First-principles data

Q: What does PBEsol give for Ba3SrNb2O9 (#164) ((10-10) plane strained biaxially by -3%) (remark: without LO-TO splitting)?
A: The maximum zone-center phonon frequency (no LO-TO splitting) is 843 cm^-1.

Task: estimate the HSE06 result for RbCsMgBrCl3 (#107) ((001) plane strained biaxially by +1%) (remark: without LO-TO splitting).
Answer: maximum zone-center phonon frequency (no LO-TO splitting) 265 cm^-1

Q: What does PET-OMAD-S (machine-learned potential) give for Hg2SeTe (#156)?
A: The V/N is 31.7 Å³/atom.

Q: What does SevenNet-l3i5 (machine-learned potential) give for Sr2NiCuP2 (#187)?
A: The frequency of the lowest Γ-point optical mode (negative values denote imaginary frequencies) is 79.65 cm^-1.

Q: What does PBEsol give for CsMg4PAs2 (#123)?
A: The effective mass of electrons is 0.33 mₑ.

Q: What does PBEsol give for InGa4AsP4 (#160)?
A: The frequency of the lowest Γ-point optical mode (negative values denote imaginary frequencies) is 46.10 cm^-1, the average lattice thermal conductivity at 300 K is 28.40 W m⁻¹ K⁻¹, the 300 K lattice thermal conductivity (LTC) transverse to the c axis is 32.86 W m⁻¹ K⁻¹ and the directionally averaged lattice thermal conductivity at 300 K without isotope scattering is 29.28 W m⁻¹ K⁻¹.

Task: estimate the PBEsol result for RbPdO6Br (#149).
Answer: isotropic shear modulus μ (Hill approximation) 27.31 GPa, E_VRH 70.88 GPa, C11 164.2 GPa, C12 74.44 GPa and C13 20.34 GPa

Task: estimate the PBEsol+DMFT result for TaCo2Al (Fm-3m) (-1.5% biaxial strain in the (001) plane).
Answer: max. long-lived d moment (PM state) 0.470 μB, largest equal-time local magnetic moment of any d shell 1.450 μB and mass enhancement factor 1.851

Task: estimate the PBEsol result for ScIn3AlN5 (#160) (+3% strain applied along the [1-100] axis).
Answer: V/N 14.4 Å³/atom

Q: What does HSE06 give for ScPd6Sb (#123)?
A: The theoretical band gap E_g is 0.00 eV.

Q: What does r²SCAN give for Zn2SnTe4 (#82)?
A: The D_calc is 5.585 g/cm^3, the nearest-neighbor distance averaged over all atoms is 2.679 Å, the cell parameter a is 6.081 Å, the cell parameter along the c axis is 12.22 Å and the average nearest-neighbor distance at the 3-coordinate Te site is 2.704 Å.

Q: What does PBEsol give for Cu4S3O (I-42m) (at 2.5 GPa)?
A: The density of states within about 0.2 eV of the Fermi energy is 0.409 states/eV per atom.

Task: estimate the PBEsol result for Ba2GaNbO6 (Fm-3m) (remark: doubtful).
Answer: hole effective mass m_h* harmonically averaged over directions 1.278 mₑ

Q: What does GLLB-SC give for ZnSiSb2 (#122)?
A: The hole effective mass m_h* harmonically averaged over directions is 0.115 mₑ.

Q: What does LDA give for Cu2HgPbS2Te2 (#42)?
A: The V/N is 25.1 Å³/atom.

Task: estimate the r²SCAN result for Pb3MgSe2Te2 (R3m) (+2% biaxial strain in the (10-10) plane).
Answer: strain-induced change in total energy 4.854 meV per atom and mean in-plane stress σ_∥ (positive = tensile) 1.194 GPa

Q: What does PBEsol give for Ca3GaO (#221) ((001) plane strained biaxially by +0.8%) (remark: doubtful)?
A: The frequency of the lowest Γ-point optical mode (negative values denote imaginary frequencies) is 103.7 cm^-1.

Task: estimate the r²SCAN result for YRh2Sn (#139) (remark: without LO-TO splitting).
Answer: maximum zone-center phonon frequency (no LO-TO splitting) 211 cm^-1

Task: estimate the PBEsol result for SrAgO2 (#12) (-1.2% strain applied along the [001] axis) (remark: without LO-TO splitting).
Answer: maximum zone-center phonon frequency (no LO-TO splitting) 529 cm^-1

Task: estimate the HSE06 result for Cs2Li4Br5Cl (#121) (at 1.5 GPa).
Answer: volume strain ε_V -6.830 %

Q: What does PBEsol give for HfTeCl2 (#160)?
A: The theoretical lowest direct band-gap energy E_dir is 1.736 eV.

Q: What does HSE06 give for VPtGa (P-62m)?
A: The theoretical band gap E_g is 0.00 eV.

Q: What does r²SCAN+SOC give for TaVCN (P63mc)?
A: The density of states within about 0.2 eV of the Fermi energy is 0.408 states/eV per atom.

Q: What does HSE06 give for Pb2Sn2MgTe5 (#160)?
A: The V/N is 31.9 Å³/atom.

Q: What does revTPSS give for YIrH6 (#166)?
A: The effective mass of electrons is 0.62 mₑ.

Task: estimate the PBEsol result for MnPtF6 (#148) (+3% strain applied along the [11-20] axis).
Answer: highest phonon frequency at q = 0 for the cell used in the calculation 545.1 cm^-1, max. atomic spin moment m_s 3.902 μB, strain-induced change in total energy 1.057 meV per atom and longitudinal stress in uniaxial tension (+) or compression (−) 0.844 GPa

Task: estimate the LDA result for In2Al2SbAs3 (#8).
Answer: formation energy -0.29 eV per atom

Q: What does PBEsol give for Zr2PtPd (#38)?
A: The frequency of the lowest Γ-point optical mode (negative values denote imaginary frequencies) is 98.14 cm^-1.

Task: estimate the PBEsol result for CaPdF6 (#225).
Answer: frequency of the lowest Γ-point optical mode (negative values denote imaginary frequencies) -49.59 cm^-1, orientationally averaged electronic relative permittivity ε_r,∞ 2.357, polarization-averaged long-wavelength refractive index 1.535 and optical anisotropy Δn (n_e − n_o) 0.000

Task: estimate the PET-MAD-S 1.6 (machine-learned potential) result for SrMg2Al2 (#139).
Answer: V/N 25.6 Å³/atom

Task: estimate the HSE06 result for B2 nickel monoaluminide (+4.5% [110]/[001] shear strain).
Answer: frequency of the lowest Γ-point optical mode (negative values denote imaginary frequencies) 262.3 cm^-1

Task: estimate the TM result for ScAuAg2 (#99).
Answer: V/N 18.0 Å³/atom